cubic GaP (space group F-43m), shear displacement of 1/6[11-2] across the (111) slip plane, in the glide set, under 2% tensile biaxial strain in the plane by r²SCAN (remark: not checked against measurements) => γ_us (normal relaxation only) 1317 mJ/m², u_max/u_slip on the γ-line, with relaxation only perpendicular to the slip plane 0.5, τ_max (relaxed only along the normal) 19.01 GPa, generalised stacking fault energy at complete slip, with relaxation restricted to the normal direction 62.5 mJ/m²
cubic CHf (space group Fm-3m), shear displacement of 1/2[110] across the (001) slip plane by RPBE on r2SCAN geometries (remark: not checked against measurements) => γ_us (normal relaxation only) 2887 mJ/m²
cubic Ni3Si (space group Pm-3m), shear displacement of 1/2[110] across the (001) slip plane, between atomic planes 1.73 Å apart by PBEsol on r2SCAN geometries (remark: not checked against measurements) => γ_us (normal relaxation only) 1628 mJ/m², generalised stacking fault energy at complete slip, with relaxation restricted to the normal direction 626 mJ/m²
cubic TeZn (space group F-43m), shear displacement of 1/6[11-2] across the (111) slip plane, in the glide set, under 3% tensile strain along the plane's normal, counting the work against that constant stress by HSE06 on r2SCAN geometries (remark: not checked against measurements) => γ_us (normal relaxation only) 534 mJ/m², generalised stacking fault energy at complete slip, with relaxation restricted to the normal direction 15.6 mJ/m²
cubic Au (space group Fm-3m), shear displacement of 1/2[1-10] across the (111) slip plane by PBEsol on r2SCAN geometries (remark: not checked against measurements) => γ_us (normal relaxation only) 290 mJ/m²
cubic Pt (space group Fm-3m), shear displacement of 1/6[11-2] across the (111) slip plane, under 2% tensile biaxial strain in the plane by RPBE on r2SCAN geometries (remark: not checked against measurements) => γ_us (normal relaxation only) 352 mJ/m², generalised stacking fault energy at complete slip, with relaxation restricted to the normal direction 334 mJ/m²
cubic CSi (space group F-43m), shear displacement of 1/6[11-2] across the (111) slip plane, in the glide set, with 10×10²⁰ free electrons per cm³ by LDA on r2SCAN geometries (remark: not checked against measurements) => γ_us (normal relaxation only) 3043 mJ/m², generalised stacking fault energy at complete slip, with relaxation restricted to the normal direction 62.1 mJ/m²
hexagonal AsIn (space group P63mc), [0001](10-10) slip, between atomic planes 2.49 Å apart by HSE06 on r2SCAN geometries (remark: not checked against measurements; the cell has little or no gap; the true top may lie between two points) => γ_us (normal relaxation only) 1285 mJ/m²
MgO (space group Fm-3m), slip by 1/2[1-10] on (110), under 2% tensile biaxial strain in the plane by LDA on r2SCAN geometries (remark: not checked against measurements) => γ_us (normal relaxation only) 1000 mJ/m²
ZnS (space group F-43m), slip by 1/6[11-2] on (111), in the glide set, with 10×10²⁰ free holes per cm³ by HSE06 on r2SCAN geometries (remark: not checked against measurements) => γ_us (normal relaxation only) 665 mJ/m², generalised stacking fault energy at complete slip, with relaxation restricted to the normal direction 6.5 mJ/m²
hexagonal CdS (space group P63mc), shear displacement of 1/3[1-100] across the (0001) slip plane, in the glide set, under 2% compressive biaxial strain in the plane by PBEsol on r2SCAN geometries (remark: not checked against measurements) => γ_us (normal relaxation only) 677 mJ/m², generalised stacking fault energy at complete slip, with relaxation restricted to the normal direction 9.6 mJ/m²
InSb (space group F-43m), slip by 1/2[1-10] on (111), in the shuffle set, under 3% tensile strain along the plane's normal, counting the work against that constant stress by PBEsol on r2SCAN geometries (remark: not checked against measurements) => γ_usf, relaxed parallel as well as perpendicular to the slip plane 585 mJ/m²
Re (space group P63/mmc), slip by 1/3[1-100] on (0001), under 2% tensile biaxial strain in the plane by LDA on r2SCAN geometries (remark: not checked against measurements) => γ_us (normal relaxation only) 709 mJ/m², generalised stacking fault energy at complete slip, with relaxation restricted to the normal direction 233 mJ/m²
NiSi2 (space group Fm-3m), slip by [100] on (001), between atomic planes 1.31 Å apart, under 2% tensile biaxial strain in the plane by LDA on r2SCAN geometries (remark: not checked against measurements) => γ_usf, relaxed parallel as well as perpendicular to the slip plane 1395 mJ/m²
cubic CdTe (space group F-43m), shear displacement of 1/2[1-10] across the (111) slip plane, in the shuffle set, under 3% tensile strain along the plane's normal, counting the work against that constant stress by HSE06 on r2SCAN geometries (remark: not checked against measurements) => γ_usf, relaxed parallel as well as perpendicular to the slip plane 486 mJ/m²
cubic SeZn (space group F-43m), shear displacement of 1/6[11-2] across the (111) slip plane, in the glide set, beside an intrinsic fault, as in twinning by r²SCAN (remark: not checked against measurements) => unstable stacking-fault energy with the perfect crystal as zero, atoms relaxed only normal to the slip plane 724 mJ/m², u_max/u_slip on the γ-line, with relaxation only perpendicular to the slip plane 0.5, τ_max (relaxed only along the normal) 10.22 GPa, γ at the end point of the slip curve, zero at the perfect crystal, atoms relaxed only perpendicular to the slip plane 18.2 mJ/m²